Calculated properties

Calculations on Fe2SnSi [P4/mmm] with GGA-PBEsol yield a softest optical mode frequency at q = 0 (negative if unstable) of 134.6 1/cm.